Calculated properties

At the r2SCAN level, the Ba-Mg-Sn compound BaMg6Sn2 in P4/mmm, tetragonal shows an electronic density of states near the Fermi level (within about 0.4 eV) of 0.295 states/eV per atom.

At the PBEsol level, the Ta-Ti-V-Fe compound Ta2TiVFe2 in C2/m, monoclinic shows a bulk elastic modulus of 227 GPa.

According to PBEsol, a scandium-for-hafnium substitution (4-fold site) in HfZrS3Te in P2/m, monoclinic (1 in 4) (remark: doubtful: it includes the strain energy of another functional's geometry) has a ΔE_sub of -0.2 eV.

According to r2SCAN, the (010) surface of SrZnSn2 in P21/m (13.5 Å film) has an electronic density of states near the Fermi level (within about 0.2 eV) of 0.303 states/eV per atom.

According to r2SCAN, a niobium-for-molybdenum substitution (site 1 of 2) in tungsten titanium molybdenum sulfide (WTiMo2S8) in P3m1, trigonal (1 in 6) has an electronic density of states near the Fermi level (within about 0.4 eV) of 0.214 states/eV per atom.

According to r2SCAN, a mercury-for-gallium substitution (13-fold site) in V-Co-Ga compound VCo2Ga3 in P4/mmm, tetragonal (1 in 12) has a ΔE_sub of 1.6 eV.

At the MS-PBEl level, V2Sn2SSe7 in Cm, monoclinic (remark: doubtful: it includes the strain energy of another functional's geometry) shows a formation energy of -0.4 eV per atom.

At the HSE06 level, the (100) facet of barium gallium tin arsenide (Ba2GaSnAs) in P21/m, monoclinic (15.0 Å film) shows a theoretical bandgap energy of 0.3 eV.